{"compound": "Ni₂Co₂PtSi₁₀", "space_group": "R3m", "system": "pressure: 3 GPa", "method": "optB88-vdW", "density of states within about 0.4 eV of the Fermi energy [states/eV per atom]": 0.218}
{"compound": "Co₂La₂SiGeP₂", "space_group": "P2₁/m", "system": "ISPIN = 1", "method": "DFT-r2SCAN", "density of states within about 0.4 eV of the Fermi energy [states/eV per atom]": 0.565, "energy difference ΔE relative to the calculation started from ferromagnetic (FM) order [meV per Co atom]": 49.94}
{"compound": "Sr2LaFe3O9", "space_group": "P-3m1", "method": "mBEEF", "density of states within about 0.4 eV of the Fermi energy [states/eV per atom]": 0.229, "degree of spin polarisation around EF [%]": -13.29, "largest local spin magnetic moment μ_spin [μ_B]": 3.498, "experiment": "Sr2LaFe3O9 (phase not stated): ordered moment = 2.8 μB (for Fe, Fe5+ site, charge-ordered state, approximate, neutron diffraction)"}
{"compound": "Al₃Rh₆Y₂B", "space_group": "P-6m2", "method": "DFT-PBEsol", "density of states within about 0.4 eV of the Fermi energy [states/eV per atom]": 0.435}
{"compound": "ordered V₃Te₀.₅Se₀.₅", "space_group": "P3", "system": "pressure: 6 GPa", "method": "SCAN", "density of states within about 0.4 eV of the Fermi energy [states/eV per atom]": 0.572}
{"compound": "SnGa₂Ir₄Sr₄Ge", "space_group": "I4mm", "method": "SCAN", "density of states within about 0.4 eV of the Fermi energy [states/eV per atom]": 0.451}
{"compound": "Al₂Ta₃S₆", "space_group": "R32", "method": "sX-LDA", "density of states within about 0.4 eV of the Fermi energy [states/eV per atom]": 0.226}
{"compound": "KRhAu3C6N6", "space_group": "P312", "method": "vdW-DF2", "density of states within about 0.4 eV of the Fermi energy [states/eV per atom]": 0.170, "degree of spin polarisation around EF [%]": 94.47, "largest local spin magnetic moment μ_spin [μ_B]": 0.754}
{"compound": "Ni₈Pt₄Co", "space_group": "C2/m", "method": "DFT-r2SCAN", "density of states within about 0.4 eV of the Fermi energy [states/eV per atom]": 1.076, "degree of spin polarisation around EF [%]": -68.56, "largest local spin magnetic moment μ_spin [μ_B]": 2.036}
{"compound": "Cu₂La₂O₅", "space_group": "P4₂/m", "method": "DFT-r2SCAN", "density of states within about 0.4 eV of the Fermi energy [states/eV per atom]": 0.365}
{"compound": "Rh₂SrBa₃O₉", "space_group": "P-3m1", "method": "WC", "density of states within about 0.4 eV of the Fermi energy [states/eV per atom]": 0.481, "degree of spin polarisation around EF [%]": -42.43, "largest local spin magnetic moment μ_spin [μ_B]": 1.022}
{"compound": "Pt₃CrSe₈", "space_group": "C2/m", "method": "r2SCAN+rVV10", "density of states within about 0.4 eV of the Fermi energy [states/eV per atom]": 0.226, "degree of spin polarisation around EF [%]": 10.73, "largest local spin magnetic moment μ_spin [μ_B]": 3.029}
{"compound": "Ni₃Pt₄CoSi₄", "space_group": "Pm", "method": "vdW-DF-C09", "density of states within about 0.4 eV of the Fermi energy [states/eV per atom]": 0.314}
{"compound": "VTa₂HfO₈", "space_group": "C222", "method": "DFT-PBEsol", "density of states within about 0.4 eV of the Fermi energy [states/eV per atom]": 0.364, "degree of spin polarisation around EF [%]": 82.63, "largest local spin magnetic moment μ_spin [μ_B]": 2.174}
{"compound": "Mn₂Ge", "space_group": "P6₃/mmc", "system": "ISPIN = 1", "method": "DFT-PBEsol", "density of states within about 0.4 eV of the Fermi energy [states/eV per atom]": 1.863, "E − EFM (FM-initialized reference) [meV per Mn atom]": 231.2}
{"compound": "TaLa₆O₁₂", "space_group": "R-3", "method": "DFT-PBEsol", "density of states within about 0.4 eV of the Fermi energy [states/eV per atom]": 0.837}
{"compound": "AuAg₃Ti₄Zr₄", "space_group": "I4mm", "method": "SOGGA", "density of states within about 0.4 eV of the Fermi energy [states/eV per atom]": 0.886}
{"compound": "Sc8Fe3RuPd4", "space_group": "I4/mmm", "system": "+1% uniaxial strain along [001], other dimensions held", "method": "DFT-r2SCAN", "density of states within about 0.4 eV of the Fermi energy [states/eV per atom]": 0.339, "ΔE vs. the undeformed cell [meV per atom]": 0.966, "axial stress under uniaxial loading (tensile positive) [GPa]": 2.150}
{"compound": "HT-PtTiGe", "system": "biaxially strained by -0.75% in the (001) plane", "method": "BLYP", "remark": "doubtful: the average over energy may be far from the value at the Fermi level itself, and can even change the other way", "density of states within about 0.4 eV of the Fermi energy [states/eV per atom]": 0.477}
{"compound": "Co₂Ir₅SiGe₃", "space_group": "P3m1", "method": "DFT-r2SCAN", "density of states within about 0.4 eV of the Fermi energy [states/eV per atom]": 0.637}
{"compound": "CoAuInSb", "space_group": "P-1", "method": "mBEEF", "density of states within about 0.4 eV of the Fermi energy [states/eV per atom]": 0.528}
{"compound": "Co₄Fe₃Si", "space_group": "I4/mmm", "method": "MS-PBEl", "density of states within about 0.4 eV of the Fermi energy [states/eV per atom]": 0.464, "degree of spin polarisation around EF [%]": -31.57, "largest local spin magnetic moment μ_spin [μ_B]": 3.008}
{"compound": "YLuZr6Cu4", "space_group": "I4mm", "method": "DFT-HSE06", "density of states within about 0.4 eV of the Fermi energy [states/eV per atom]": 0.679}
{"compound": "Fe₅Ge₃", "space_group": "I4/mcm", "method": "BEEF-vdW", "density of states within about 0.4 eV of the Fermi energy [states/eV per atom]": 0.885, "degree of spin polarisation around EF [%]": -51.82, "largest local spin magnetic moment μ_spin [μ_B]": 2.137, "experiment": "Fe5Ge3 (B8_2, P63/mmc): ordered moment = 1.9 μB (for Fe, 0 K, 2d site)"}